DFT results

SevenNet-0 (machine-learned potential) gives a 2D sheet of PbSe an average two-dimensional elastic modulus E2D of 35.52 N/m.

DFT-PBEsol predicts that a 2D sheet of InGaSSe has an average two-dimensional elastic modulus E2D of 62.12 N/m.

DFT-r2SCAN predicts that a 2D sheet of NbS2Br2 has an average two-dimensional elastic modulus E2D of 49.50 N/m.

PET-OMAD-S (machine-learned potential) gives a 2D sheet of P an average two-dimensional elastic modulus E2D of 54.10 N/m.